| Crystal | Space group | Case | Theory | Remark | Result |
|---|---|---|---|---|---|
| N3 Ta4 | I4/mmm | Zn_N defect, vacancy-ordered rock-salt structure, the lowest of the inequivalent sites | DFT-r2SCAN | - | Bader charge of Zn -1.19 e; magnetic moment of Zn 0 μB; relaxation volume 12.1 Å³; shortest Zn-Ta distance 2.39 Å |
| hydroxylated w-ZnO(0001) with a bridging OH coverage of 5.6 nm⁻² | - | surface Zn atom (bonded to 4 O, and to O of the adsorbate; 1.2 Å below the adsorbate-free surface's top heavy atom; one of 2 alike) beside intact adsorbed hexafluoroacetylacetone (enol), coverage 0.92 per nm² | r2SCAN on r2SCAN+rVV10 geometries | the slab has an unscreened polarization field; a bond of the surface opens | Bader charge of Zn (ground state) 1.34 e; Bader charge of Zn (with the core hole, counting its charge) 1.92 e |